Computed values

tetragonal K₅AuI₄ (I4/mmm, tetragonal) was studied in HSE06, where its calculated energy gap equals 3.5 eV.
Sr4CrFeO6 (C2/m) was studied in MACE-MPA-0 (machine-learned potential) (remark: not the ground state; doubtful: the cell and its end members may not have kept one structure), where its alloy formation enthalpy from the Immm parent compounds Sr₂FeO₃ and Sr₂CrO₃ equals -5.180 meV per atom.
Within HSE03, a neutral oxygen interstitial defect in orthorhombic Ni₂B (Pnma, orthorhombic) (24-atom simulation cell) is found to have a near-Fermi-level density of states (DOS, window half-width ≈ 0.4 eV) of 0.311 states/eV per atom.
orthorhombic Ni₃B (Cmcm, orthorhombic) was studied in LDA (remark: doubtful: it includes the strain energy of another functional's geometry), where its enthalpy of formation equals -0.3 eV atom⁻¹. Experimentally, Ni3B (orthorhombic, Pnma) has a formation enthalpy of -88.9 kJ/mol (298 K).
Within r²SCAN, a (100)-oriented surface of orthorhombic Y₃Cu₂ (Cmmm, orthorhombic) (8.9-Å-thick slab) is found to have a γ_surf of 1.2 J/m2.
Within HSE06, a (010)-oriented surface of monoclinic AlNbO₄ (C2/c, monoclinic) (15.1-Å-thick slab) is found to have an average nearest-neighbour interatomic distance of 1.830 angstrom, a slab thickness between the outermost nuclei of 14.46 angstrom and a closest atom–atom distance of 1.734 angstrom.
Within AM05, a neutral vacancy on the aluminum sublattice in trigonal Zr₃RhCu₂Al₃ (P31m, trigonal) (27-atom simulation cell) is found to have a near-Fermi-level density of states (DOS, window half-width ≈ 0.4 eV) of 0.786 states/eV per atom.
Cu substituting for Co in CoSnF6 (R-3) (1 in 4) was studied in PBEsol, where its total magnetization of the cell equals 10 μ_B and its maximum local spin moment equals 2.698 μ_B.
Within HSEsol, a (110)-oriented surface of orthorhombic Sc₂CuS (Cmcm, orthorhombic) (10.5-Å-thick slab) is found to have a workfunction of 3.0 eV.
A (10-10)-oriented surface of rhombohedral Pd₅Sn (R32, rhombohedral) (4.2-Å-thick slab) was studied in PBEsol, where its workfunction equals 4.7 eV.
A (001)-oriented surface of monoclinic Rh₂In₉ (P2₁/c, monoclinic) (14.5-Å-thick slab) was studied in r²SCAN, where its near-Fermi-level density of states (DOS, window half-width ≈ 0.2 eV) equals 0.335 states/eV per atom.
A neutral H interstitial in IrAl5 (I4/mcm) (24-atom cell) was studied in BLYP, where its near-Fermi-level density of states (DOS, window half-width ≈ 0.4 eV) equals 0.271 states/eV per atom.
Within PBEsol, BaCa3Pd2O6 (C2) is found to have an orientationally averaged effective hole mass (harmonic average) of 1.876 m0.
Within LDA, an antimony substitutional on iridium in trigonal IrGe₄ (P3₁21, trigonal) (sublattice concentration 1/6) (remark: doubtful: it includes the strain energy of another functional's geometry) is found to have a substitution energy E_sub of 3.2 eV.
Within HSE06, a (110)-oriented surface of tetragonal ScTiPd₂ (P4/mmm, tetragonal) (4.5-Å-thick slab) is found to have a workfunction of 3.6 eV.
A neutral Rh-on-Mn antisite in TiMnRhSn (F-43m) (32-atom cell) was studied in PBEsol (remark: doubtful), where its total magnetization of the cell equals 0.076 μ_B and its maximum local spin moment equals 0.214 μ_B.
Within PBEsol, monoclinic ScIn₃S₆ (P2₁/m, monoclinic) is found to have a bulk modulus of 72 GPa.
Within HISS, a (11-20)-oriented surface of trigonal SrPb₂Te₃ (P-3m1, trigonal) (11.5-Å-thick slab) is found to have a calculated smallest direct gap of 1.469 eV.
Within r²SCAN+D3(BJ), a sulfur substitutional on selenium (site 1 of 2) in tetragonal Y₄ZnSe₃ (I4/mmm, tetragonal) (sublattice concentration 1/12) is found to have a near-Fermi-level density of states (DOS, window half-width ≈ 0.4 eV) of 0.431 states/eV per atom.
A (001)-oriented surface of monoclinic GaVO₄ (C2/m, monoclinic) (12.4-Å-thick slab) was studied in HISS, where its E_vac − E_CBM equals 4.2 eV.
A (100)-oriented surface of tetragonal SrMg₂Ag₄ (I4/mmm, tetragonal) (14.3-Å-thick slab) was studied in HSE06, where its workfunction equals 3.8 eV.
A scandium substitutional on hafnium (15-fold site) in hexagonal Hf₅Si₃ (P6₃/mcm, hexagonal) (x_Sc = 10%) was studied in r²SCAN, where its unit cell dimension a equals 7.863 angstrom, its c equals 5.510 angstrom, its doped-site bond distance d_avg, averaged over the 15 nearest neighbours equals 3.187 angstrom and its relative change in volume per atom equals 0.611 %.
The (010) surface of alpha-OsP4 (P21/c) (18.7 Å film) was studied in HISS, where its calculated energy gap equals 1.3 eV. Experimentally, bulk OsP4 (r, CdP4 type, P21/c) has a band gap of 0.4 eV (powder, 300 to 500 K, thermal gap, twice the resistivity activation energy, resistivity vs temperature).
A neutral Ga vacancy (site 2 of 5) in InGa5As4Sb2 (P3m1) (36-atom cell) was studied in PBEsol, where its calculated ε(lowest unoccupied) − ε(highest occupied) equals 0.000 eV.